DFT results

Within SevenNet-0 (machine-learned potential), Ba1 Co1 O6 Pb1 U1 (P4/nmm) is found to have a bulk modulus of 77 GPa. Within SG4, Nb3ZnIn2 (P4/mmm) is found to have a bulk modulus of 149 GPa. Within PET-OMat-S (machine-learned potential), Cu4 Ti3 (I4/mmm) (+0.75% uniaxial strain along [110]) is found to have an energy relative to the unstrained cell of 0.437 meV/atom and a uniaxial stress, positive in tension of 1.401 GPa. LaIrCu (Imma) was studied in MS-PBEl (remark: doubtful: it includes the strain energy of another functional's geometry), where its formation energy equals -0.44 eV/atom.